{"compound": "a Si dangling bond (backed by three C) near the interface of SiO2 on the polar faces of 4H-SiC", "system": "0.8 Å into the 4H-SiC from interface 1, the Si face, (0001), of 4H-SiC against SiO2", "method": "TASK", "remark": "one site in one model; one charge is only metastable; the same calculation in HSE06 failed its lab check", "Et − Ev (0/-1), 4H-SiC [eV]": 2.97}